Simulation summary

With mBEEF, we obtain for TiNi2P2 (P-3m1) a formation energy of -0.77 eV/atom. With PET-OMAD-S (machine-learned potential), we obtain for In2Al2PSb3 (P3m1) a formation energy of -0.10 eV/atom. With PBEsol, we obtain for Zr2Ti2PbSb (I4mm) a formation energy of -0.46 eV/atom. With HSE06, we obtain for KAg4NBr2 (R-3m) (remark: doubtful: it includes the strain energy of another functional's geometry) a formation energy of -0.04 eV/atom. With rVV10, we obtain for W3S5Te (Cm) a formation energy of -0.73 eV/atom. With r2SCAN, we obtain for Cu2In2SO3 (Cm) a formation energy of -1.05 eV/atom. With r²SCAN+rVV10, we obtain for Ta2NbTiS8 (Pmm2) a formation energy of -1.32 eV/atom. With PET-OMat-S (machine-learned potential), we obtain for RuPtGa2 (P4/mmm) a formation energy of -0.46 eV/atom. Calculations on Cu7Ge (Fm-3m) with PET-OMat-S (machine-learned potential) yield a formation energy of 0.00 eV/atom. With HSE06, we obtain for WMo2Pt (Ama2) (remark: doubtful: it includes the strain energy of another functional's geometry) a formation energy of -0.03 eV/atom. Calculations on GeSiO4 (Cmmm) with PBEsol yield a formation energy of -2.28 eV/atom. Calculations on LiMgAlO3 (Imm2) with rSCAN (remark: doubtful: it includes the strain energy of another functional's geometry) yield a formation energy of -3.01 eV/atom. Calculations on Ru3Zn (Pmmm) with HSE06 yield a formation energy of 0.14 eV/atom. With MACE-MPA-0 (machine-learned potential), we obtain for YPdGe2 (R-3m) a formation energy of -0.72 eV/atom. Calculations on CrCu3Se4 (P-43m) with PBEsol yield a formation energy of -0.28 eV/atom. With LDA, we obtain for Al5N2P3 (R3m) (remark: doubtful: it includes the strain energy of another functional's geometry) a formation energy of -0.79 eV/atom. Calculations on ZrAgGa2 (P4/mmm) with rSCAN yield a formation energy of -0.43 eV/atom. With HSE06, we obtain for FePd (I41/amd) a formation energy of -0.26 eV/atom. Calculations on GaAl4N5 (Imm2) with SG4 yield a formation energy of -1.20 eV/atom. With PET-OMat-S (machine-learned potential), we obtain for Pd9InSn2 (P-3m1) a formation energy of -0.50 eV/atom. Calculations on CoRu3Ni4 (P4/mmm) with MACE-MPA-0 (machine-learned potential) yield a formation energy of 0.16 eV/atom. Calculations on lanthanum yttrium sulfide (Cmcm) with MACE-MPA-0 (machine-learned potential) yield a formation energy of -2.16 eV/atom. With r2SCAN, we obtain for Ti2PdN (R-3m) a formation energy of -1.26 eV/atom. Calculations on LuAuTe2 (R-3m) with PBEsol yield a formation energy of -0.65 eV/atom. With revTPSS, we obtain for InAlTe2 (Cm) (remark: doubtful: it includes the strain energy of another functional's geometry) a formation energy of -0.33 eV/atom. Calculations on Mo4C (I4_1/amd) with PBEsol yield a formation energy of 0.24 eV/atom. With HSE06, we obtain for ZrTi3Si2Ge2 (Pm) (remark: doubtful: it includes the strain energy of another functional's geometry) a formation energy of -0.75 eV/atom. With r²SCAN+rVV10, we obtain for Ta2HfVN4 (P4mm) a formation energy of -1.33 eV/atom. With PBEsol, we obtain for CsKAuSb (P2_1/m) a formation energy of -0.48 eV/atom. Calculations on V2CuRuNi2Ga2 (C222) with r2SCAN yield a formation energy of -0.26 eV/atom. Calculations on GaAlB2As3P (Pm) with PET-OMat-S (machine-learned potential) yield a formation energy of -0.06 eV/atom. With r2SCAN, we obtain for NaCd2GaSe3S (Cm) a formation energy of -0.90 eV/atom.